| Crystal | Space group | System | Functional | Remark | Total magnetic moment per cell [μB] | Highest spin magnetic moment among all atomic sites [μB] |
|---|---|---|---|---|---|---|
| rhombohedral WTeO6 | R-3, no. 148 | Ta on the Te site (Ta_Te), 1 in every 4, with +1% equibiaxial strain parallel to (0001) in the ordered crystal's frame | PBEsol | doubtful: the moment doesn't fit the electron count, so bands are partly filled on this k-mesh | 0.842 | 0.032 |
| In3PAs2 | I-4m2 | neutral As interstitial, under -1.5% of biaxial strain in the (001) plane, 30-atom cell | PBEsol | doubtful: the moment doesn't fit the electron count, so bands are partly filled on this k-mesh | 0.750 | 0.147 |